DFT results

Ca2PdIrIn (Pnma) by BEEF-vdW (remark: doubtful: it includes the strain energy of another functional's geometry) => ΔHf -0.56 eV per atom
K₄Pb₄As₂SbP (Cm, monoclinic) by PET-OMat-S (machine-learned potential) => ΔHf -0.30 eV per atom
BaMg2 (C2/c) by PET-MAD-S 1.6 (machine-learned potential) => ΔHf -0.06 eV per atom [measured: BaMg2 (Laves phase, P63/mmc): formation enthalpy -6.4 kJ/mol]
Ni₃C (P6₃22, hexagonal) by vdW-DF-cx (remark: doubtful: it includes the strain energy of another functional's geometry) => ΔHf 0.02 eV per atom [measured: Ni3C (R-3c): formation enthalpy 38.5 kJ/mol (298 K)]